Calculated properties

[harmonic transition-state theory on optB88-vdW//rev-vdW-DF2] decomposition of surface-bound CCCH₂CH(O)O to surface-bound CCCH₂CHO and oxygen adatom on W(110) (remark: the same calculation in rev-vdW-DF2 missed its lab check on barriers): 200 °C forward rate constant, log10(k/s⁻¹) = 8.7, 300 °C forward rate constant, log10(k/s⁻¹) = 9.5, 400 °C forward rate constant, log10(k/s⁻¹) = 10.2, log10 of the reverse rate constant in s⁻¹ at 300 °C, per site at unit coverages = 1.6
[r2SCAN+rVV10] Y-doped, O-deficient tetragonal Hf₀.₅Zr₀.₅O₂ (P42/nmc) with Y on 6.25% of cation sites and compensating vacancies on 1.56% of O sites, on a (111) polar-phase template at +3% epitaxial strain, in its own energetically favored orientation, one Hf₁₅Zr₁₅Y₂O₆₃ quasirandom configuration (remark: the tetragonal cell is distorted, and is tetragonal only on average): effective coordination number of O = 3.3, average bond distance of O to its bonded neighbors = 2.146 Å
[DFT-r2SCAN] ZrO₂:Nd (Pca2₁, 6.25% cation-site substitution, 1.56% of O sites vacant for charge balance), stress-free, single Zr₃₀Nd₂O₆₃ special quasirandom structure, lowest-barrier path found without constraints for polarization reversal in 32 formula units (remark: not checked against measurements): polarization switching barrier = 27.8 meV per formula unit
[r2SCAN+rVV10] hydroxyl-covered (0001) face of alpha-Al₂O₃ bearing 15.3 bridged OH groups per square nanometre, F atom (in F4HMoO; bonded to Mo; accepting an H bond from O; one of 3 alike) of the adsorbed product of the step O-MoF5* + H2O → O-MoF4(OH)* + HF (earlier: MoF6 binds at O-H and loses F as HF), 0.73 nm⁻² coverage (remark: the product may have lower forms): F–Mo bond length = 1.89 Å, d(H···A) of the H-bond accepted from O = 1.88 Å, z coordinate relative to the highest non-hydrogen atom of the slab without adsorbate = 2.5 Å
[LC-ωPBE-D3(BJ)/SMD//B3LYP-D4 with no outer waters and a literature proton hydration energy] reaction [NbOF₂(OH)(H₂O)₂](aq) ⇌ [NbOF₂(OH)₂(H₂O)]⁻(aq) + H⁺(aq) (remark: the same calculation in ωB97M-V/SMD missed its lab check; the method's mean absolute error on like measurements is 4.1 log units): acid ionization constant (pK_a) at 25 °C = 5.1
[r2SCAN+rVV10] a free-standing (011) film of 8 cation layers cut from polar orthorhombic (Pca21) Hf0.5Zr0.5O2, polar axis c, Hf and Zr in alternate planes, with 1 H2O taken up on each face per 37 Å² cell (remark: not checked against measurements; it may have no barrier to the lower form; only metastable): cation layer 1 effective coordination number (layers numbered from the +P face) = 5.8, cation layer 2 effective coordination number (layers numbered from the +P face) = 6.9, cation layer 3 effective coordination number (layers numbered from the +P face) = 6.3, cation layer 4 effective coordination number (layers numbered from the +P face) = 6.5, cation layer 5 effective coordination number (layers numbered from the +P face) = 6.3, cation layer 6 effective coordination number (layers numbered from the +P face) = 6.6
[r2SCAN + transition-state theory] low-density a-InGaZnO₄ (4.75 g/cm³) with interstitial H, simulation cell of 168 atoms, sample ID 1 (remark: a learned potential made the glass; the activation energy is too high, to judge by measurements): log10 D (cm²/s) at 100 °C, EF at the CBM, with trapping in charge state -1 = -15.8, log10 D (cm²/s) at 200 °C, EF at the CBM, with trapping in charge state -1 = -12.9, log10 D (cm²/s) at 300 °C, EF at the CBM, with trapping in charge state -1 = -11.0, log10 D (cm²/s) at 400 °C, EF at the CBM, with trapping in charge state -1 = -9.7
[RPBE//rev-vdW-DF2] iridium deposition via IrH(PF₃)₄(g) + 1/4 CH₃CH₂I(g) → Ir(s) + 4 PF₃(g) + 1/2 CH₄(g) + 1/4 HI(g) (remark: this method missed its lab check, putting depositions too far uphill): electronic energy change of the reaction, ΔE = 1.36 eV, reaction free energy at 200 °C with each gas at 1 bar = -1.50 eV, reaction free energy at 300 °C with each gas at 1 bar = -2.04 eV, reaction free energy at 400 °C with each gas at 1 bar = -2.57 eV
[ωB97X-D3(BJ)] gaseous Ni(CO)4⁻, doublet, anion of: tetracarbonylnickel (remark: the ion is at best metastable): Hirshfeld charge on Ni = -0.15 e, lowest CO ligand charge (Hirshfeld) = -0.33 e, highest q_Hirshfeld among the carbonyl ligands = -0.17 e, Hirshfeld spin density on Ni = 0.04, lowest net spin Nα − Nβ on one CO ligand (Hirshfeld partitioning) = 0.14, highest integrated spin density on one carbonyl ligand (Hirshfeld partitioning) = 0.52
[DFT-PBEsol] ZrO₂:Ba (Pca2₁, 3.12% cation-site substitution, 1.56% of O sites vacant for charge balance), biaxially strained (+3%) (001) film, one Zr₃₁BaO₆₃ special quasi-random supercell, monodomain state, direction 1 the long axis and direction 3 the polar axis, with P measured from fluorite (remark: not checked against measurements): C44 = 68 GPa, C55 = 37 GPa, C66 = 71 GPa
[RPBE ΔSCF on r2SCAN+rVV10 geometries] distorted form of the adsorbate-free c-TaN(100) surface, N atom (bonded to N, and to Ta of the surface) of intact adsorbed N2O, 0.65 nm⁻² coverage (remark: not checked against measurements; the thin slab distorts; the surface is metastable, as it has a lower form; the slab is probably too thin, so it may be 0.4 eV off; at best metastable, as a reacted form is lower): ΔBE(N 1s) relative to N-bonded N in N₂O gas, after adding the adsorbate-free surface work function Φ = -7.90 eV
[DFT-PBEsol] wurtzite Al0.67Sc0.33N with Zn on 4.17% of the cation sites and Ti on 4.17% of the cation sites, stress-free, one quasi-random Al28Sc16Ti2Zn2N48 cell, single domain (remark: not checked against measurements): C11 = 286 GPa, C12 = 149 GPa, C13 = 134 GPa, C33 = 168 GPa, C44 = 93 GPa
[r2SCAN on r2SCAN+rVV10 geometries] a-SiCN:H with 39 at.% H (modeled as Si₃₆N₂₂C₂₈H₅₄), reaction Si-N + HF → Si-F + H-N of one molecule with one Si-N bond, single reaction site chosen for low E_product, 1.79 Å bond, first shell of attacked Si: 4 N, of leaving N: 3 Si, θ at N = 112° and 127° relative to the bond (remark: the same calculation in r2SCAN+rVV10 missed its lab check on reaction energies; the glass is a bond-switching model; the molecule splits at another bond first): ΔrE relative to the infinitely separated molecule and glass, negative if exoergic = -2.14 eV
[scalar-relativistic MP2] neutral Mo atom interacting with a neutral Re atom in vacuum, lowest-energy spin-unrestricted solution found (remark: unlike r2SCAN's): number of spin-up minus spin-down electrons with the atoms 0.8 Å apart = 1, number of spin-up minus spin-down electrons with the atoms 2 Å apart = 5
[ωB97M-V/SMD//B3LYP-D4 with 12 explicit outer waters] [Co(C₂H₇NO)(OH)(H₂O)₃]⁺ in aqueous solution, octahedral, quartet, ligand bound by 1 alcohol OH and 1 amine N, protonated at coordinated alcohol O; ligand, in any protonation state: ethanolamine: total IAO charge of the explicit outer hydration shell = 0.07 e
[transition-state theory on optB88-vdW//r2SCAN+rVV10] clean (100) surface of TiN, reaction Ru(tmm)(CO)3 → Ru(tmm)(CO)2* + CO* (Ru(tmm)(CO)3 = tricarbonyl(trimethylenemethane)ruthenium) at a full inhibitor layer of butanethiol (bound by BuSH → C4H9S* + ½ H2; 5.6 per nm²), surface cell area 1.78 nm², p = 10 Pa (remark: not checked against measurements; from a constrained structure, not a true saddle; its electronic state is in doubt; the inhibitors move aside, over an unknown barrier; the reference layer relaxed to a lower form; with estimated vibrations): log10(k/s⁻¹) from the adsorbed state at 250 °C = -44.5
[DFT-r2SCAN] amorphous indium zinc oxide with an atomic In:Zn ratio of 5:1, O atom (bonded to 4 In; 3.46 Å from the defect) at interstitial H (charge -1; as H on metal; nearest metals In at 1.9 Å, In at 1.9 Å, In at 2.1 Å, In at 3.0 Å and In at 3.2 Å) (remark: not checked against measurements; a learned potential made the glass; usually not the lowest form at this charge; without the cell's charged background, about 0.2 eV higher per unit of positive charge; with the core hole its sign may differ): initial-state ΔBE(O 1s) vs. the O mean in the defect-free film = -0.02 eV, O 1s binding energy shift in the initial-state approximation, relative to the same atom without the defect = -0.07 eV
[DFT-r2SCAN] cubic CaF₂, point defect V_Ca, minimum-energy configuration at every charge state (remark: not checked against measurements): relaxation volume ΔV_rel of the -1 charge state, Fermi energy at the valence band edge = 9.4 Å³, relaxation volume in charge state -1 with the Fermi level at the conduction band minimum = -1.3 Å³
[DFT-r2SCAN] a-InGaZnO (In:Ga:Zn = 4:2:3), In atom (neighbours O at 2.06, 2.13, 2.20, 2.26 and 2.33 Å; nearest metal Zn at 3.05 Å; 2.18 Å from the defect) with the most spin in its sphere at an O vacancy (charge +1; the missing O was bonded to 4 In; nearest metals In at 2.2 Å, In at 2.3 Å, In at 2.4 Å, In at 2.5 Å and In at 3.2 Å) (remark: a learned potential made the glass; it may ionize in a larger cell; this form is never the stable one in HSE06): s-orbital spin population in the atom's PAW sphere = 0.040 electrons, p contribution to the atom's net spin in its projector augmented-wave (PAW) sphere = 0.018 electrons, nd↑ − nd↓ in the atom's PAW sphere = 0.005 electrons
[DFT-r2SCAN] normal Zn-O bond near the interface of a-Al₂O₃ on a-In₃GaZn₂O₈, 0.6 Å into the amorphous In3GaZn2O8 from interface 2, total charge 0, reaction: Zn-O + H2 → Zn-H + H-O (remark: one path at one site in one model; may include a change elsewhere in the stack; the reactants have a lower arrangement; only H's modes are counted; not checked against measurements): zero-point energy contribution to the forward reaction barrier for hydrogen (¹H) = -0.041 eV, ZPE correction to Ea,fwd with D in place of H = -0.029 eV, ZPE correction to the reverse activation energy (H) = -0.056 eV, ΔZPE of the reverse barrier with deuterium = -0.039 eV, ZPE correction to the reaction energy (H) = 0.014 eV, zero-point energy correction to the reaction energy, with deuterium = 0.010 eV
[ωB97M-V//r2SCAN+rVV10] NH3 adsorbed on Ge(100)-(2×1), with one SH and one H on each dimer, and every SH on the same side of the row, coverage 0.78 per nm², intact (remark: not checked against measurements): E_ads (negative for stable adsorption) = -0.34 eV
[ωB97M-V//r2SCAN+rVV10] zinc-blende ZnS(110), with one H2S for each top Zn, a third of them split into SH and H, reaction S-H* + SiMe3(NMe2) → S-SiMe3* + HNMe2 (first ligand exchange), surface supercell of 1.22 nm² (remark: not checked against measurements; the reference surface relaxed to a lower form): adsorption energy before reaction (negative if bound) = -0.56 eV, energy change on going from the separated reactants to the separated products = 1.36 eV, ΔE_rxn from the separated reactants to the separated products, at the most favourable site found = -0.44 eV, energy of reaction from isolated reactants to adsorbed products, before any product desorbs = 0.82 eV, E_des of the gaseous product = 0.54 eV
[r2SCAN+rVV10] Hf(NEtMe)4 adsorbed on bare RuO2(110), 0.85 intact molecules per nm² (remark: this method missed its lab check; partly dissociated, with a bond stretched by over 18%; the slab's magnetism is unchecked; the slab's magnetism is probably much exaggerated; at best metastable, as a reacted form is lower in r2SCAN+rVV10): E_ads (negative for stable adsorption) = -3.66 eV
[a collision-limit estimate on ωB97M(2)//PBE0-D3(BJ)] gas-phase reaction Al(SiCl3)Cl2 → AlCl2 + SiCl3 (remark: not checked against measurements): log₁₀ of the upper-bound high-pressure-limit rate coefficient in s⁻¹ at 200 °C = -13.8, log₁₀ of the upper-bound high-pressure-limit rate coefficient in s⁻¹ at 300 °C = -8.2, log₁₀ of the upper-bound high-pressure-limit rate coefficient in s⁻¹ at 400 °C = -4.2
[PBE0-D3(BJ)/SMD//B3LYP-D4] aqueous oxidation of the Si-H bond of SiH(SiH3)2-H (a cluster model of silicon) by H2O2 with HF, 3 more explicit waters, c(etchant) = 1 mol/L, etchant preassembled, oxidation in one step (remark: this method missed its lab check; the change with temperature is unreliable; B3LYP-D4 and ωB97M-V disagree, so the saddle may be misplaced): base-10 logarithm of the per-bond Eyring rate in s⁻¹ at 80 °C and a pre-associated etchant concentration of 1 mol L⁻¹ = -8.4
[LAK on r2SCAN geometries] a-InGaZnO (In:Ga:Zn = 4:1:1), In atom (bonded to 5 O; 3.62 Å from the defect) at an O vacancy holding two H (charge 0; as two H on metals; the missing O was bonded to 3 In and 1 Zn; nearest metals In at 2.1 Å, In at 2.1 Å, In at 2.1 Å, In at 3.3 Å and In at 3.8 Å) (remark: such values missed their lab check, which had only other elements; a learned potential made the glass; includes a lasting rearrangement of the glass): ¹¹⁵In quadrupolar coupling constant C_Q = 178 MHz
[B2GP-PLYP-D3(BJ)//ωB97X-D3(BJ)] gaseous HfCl(OMe)3, name: chlorotrimethoxohafnium (remark: not checked against measurements; the ion is at best metastable; a dipole-bound anion wouldn't show in this basis): adiabatic electron affinity EA_ad = -0.35 eV
[ωB97X-D3(BJ)] H + SiH₂Cl₂ → HCl + SiH₂Cl (abstraction, gas phase): new H–Cl bond length in the second product = 1.28 Å, Mayer bond order of the new H-Cl bond in the second product = 0.99
[DFT (LDA)] rutile-phase TiO₂ containing 2 Al in place of Ti and 1 vacant O site per 16 formula units, lowest arrangement found, stress-free, space group Fmm2, the ideal rutile cell's axes a ≤ b (remark: not checked against measurements): cell length a = 4.536 Å, lattice parameter b = 4.536 Å, cell parameter along the c axis = 2.912 Å, volume per f.u. = 29.96 Å³, max(abs(α − 90°), abs(β − 90°), abs(γ − 90°)) = 1.1 °
[rev-vdW-DF2] (2×1)-reconstructed Si(100) surface with each dimer atom capped by a single H, band of the C-H stretch of CH bonded to two C and Ru (5 modes per cell) at the reacting site after the step Si-H* + RuCp2 → Si-Ru(C5H5)* + CpH, simulation cell of 1.2 nm² (remark: the product may have lower forms): average interatomic distance in the bonds that stretch = 1.089 Å
[HSE06 on r2SCAN geometries] amorphous In-Ga-Zn oxide (In:Ga:Zn = 2:1:3), In atom (bonded to 5 O; to 6 O without the defect; 2.48 Å from the defect) at an O vacancy (charge +2; the missing O was bonded to 2 In, 1 Ga and 1 Zn; nearest metals In at 2.4 Å, In at 2.5 Å, Zn at 2.6 Å, Ga at 2.8 Å and Zn at 2.9 Å) (remark: such values missed their lab check, which had only other elements; a learned potential made the glass): ¹¹⁵In quadrupolar coupling constant C_Q = -240 MHz
[HSE06-D3(BJ)//r2SCAN+rVV10 with a ωB97M-V cluster correction] Cl-terminated Si(001)-(2×1), reaction AsH3(g) + Cl* → AsH2* + HCl(g) (exchange with a surface group; the two bonds swap partners) at a surface Ge atom next to Si, simulation cell of area 2.36 nm² (remark: not checked against measurements; includes a rearrangement after desorption): maximum rise in energy from any state to a later one on the full reaction and desorption profile = 0.95 eV